DFT results

crystal & functional & Hirshfeld charge q_Co in reactant 1 [e] & O–H interatomic distance for the bond undergoing reaction in the second reactant [Å] & Mayer's bond order for the reacting oxygen-hydrogen bond in the second-listed reactant & Hirshfeld partial charge on the O atom of the second reactant [e] \\
\hline
gas-phase H2O activation by CoCl2 through oxidative addition to yield CoH(OH)Cl2 & ωB97X-D3(BJ) & 0.44 & 0.96 & 1.00 & -0.33 \\